Task: estimate the r²SCAN result for the (112̄0) hexagonal InPt₂Tb surface (space group P6₃/mmc, hexagonal) (remark: on (11−20), O next to Tb, H to Pt and Tb).
Answer: ΔE‡_diss(H₂O*, r²SCAN) 0.39 eV and transition-state energy E_TS for dissociative adsorption of H₂O (r²SCAN) -0.581 eV

Task: estimate the r²SCAN result for Sm3Si6N11 (space group P4bm).
Answer: volume per atom 12.2 Å³ per atom

Task: estimate the r²SCAN result for the (1 0 1̄) monoclinic Ti₆C₅ surface (space group C2/m, monoclinic).
Answer: surface energy σ 2.02 J/m2

Q: What does r²SCAN give for triclinic RuTi₃Zr₁₂Pb₁₆O₄₈ (space group P1, triclinic)?
A: The crystallographic density D_x is 7.96 g cm⁻³, the E_compound − E_competing phases is 38 meV per atom and the E_coh per atom is 5.95 eV/atom.

Task: estimate the HSE result for In7AlSb8 (space group F-43m).
Answer: bandgap calculated with spin–orbit coupling (SOC) 0.27 eV, crystallographic density D_x 5.47 g cm⁻³ and E_compound − E_competing phases 7 meV per atom

Q: What does r²SCAN+rVV10 give for the (0001) hexagonal In₂TeSe surface (space group P6̄m2, hexagonal) (remark: from the mean of two unlike faces)?
A: The electron affinity (semilocal DFT) is 4.57 eV and the semilocal ionization energy is 4.98 eV.

Q: What does r²SCAN give for monoclinic Al₉Mn₃Sr (space group C2/m, monoclinic)?
A: The lowest E_f (antisite pair) is 0.15 eV.

Q: What does r²SCAN give for tetragonal Rh₄HfMg₃ (space group P4/mmm, tetragonal)?
A: The bulk modulus is 146 GPa.